First-principles data

VNbCSi [R3m], on the lattice of TiNbCSi
functional: AM05
calculated band gap: 0.00 eV

ordered WS0.5Se1.5 [#31]
functional: PBE0@PBE
calculated band gap: 1.93 eV

beta-Ge3N4 [P63/m], +0.5% biaxial strain in the (0001) plane
functional: HSE06@PBE
calculated band gap: 3.48 eV

GaAlAs2 [P3m1], -2.4% biaxial strain in the (0001) plane
functional: PBEsol
calculated band gap: 0.90 eV

GaKSiO4 [#173]
functional: HSE06
calculated band gap: 5.83 eV

GaIn2ScO6 [#146]
functional: PBEsol
calculated band gap: 2.18 eV

ordered In0.75Ga0.25N [#215]
functional: PBE0
calculated band gap: 1.69 eV

Cd2Sn2SSe3 [#6], in the unit cell of Sn2Ge2SSe3
functional: LDA
calculated band gap: 0.00 eV